DFT results

At the PBEsol+DMFT level, MnP-type vanadium(II) sulfide (-1% biaxial strain parallel to (001)) shows a calculated energy band gap of 0.00 eV.
According to HISS, WNi$_3$ (Pm-3n) has a calculated energy band gap of 0.00 eV.
According to vdW-DF3-opt2, RbNa$_2$TaSe$_4$ (I-42m) (under an applied pressure of 2 GPa) has a calculated energy band gap of 1.98 eV.
At the DD-r2SCANH level, In2Si2S3O3 (P1) shows a calculated energy band gap of 3.15 eV.
At the HSE level, PtPbBiO$_6$ (P312) (+2.4% biaxial strain parallel to (0001), zero out-of-plane strain) shows a calculated energy band gap of 0.00 eV.
At the r²SCAN level, AgCoPd2As2 (P-4m2) shows a calculated energy band gap of 0.00 eV.
At the SG4 level, ordered W$_{0.625}$Mo$_{0.375}$ (Pm) shows a calculated energy band gap of 0.00 eV.
At the PBEsol+D3(BJ) level, BaLi3 (Pmmm) shows a calculated energy band gap of 0.00 eV.
In the lab, TlBiS2 (R-3m) shows a band gap of 0.4 eV. According to LDA, thallium bismuth disulfide (R-3m) has a calculated energy band gap of 0.00 eV.
At the LDA level, ZrNi$_2$Si$_2$ (Fmmm) shows a calculated energy band gap of 0.00 eV.
At the HSE level, SiGe4C (P3m1) (at 3 GPa) shows a calculated energy band gap of 0.00 eV.
According to GGA-PBEsol, ordered Hf$_{1.5}$Zr$_{0.5}$N (Amm2) (using the ZrTi$_3$N$_2$ cell parameters) has a calculated energy band gap of 0.00 eV.